Simulation summary

## Rh-Cu compound RhCu (Pmma, orthorhombic)
DFT (PBE) results
magnetic moment per atom: 0.37 μB/atom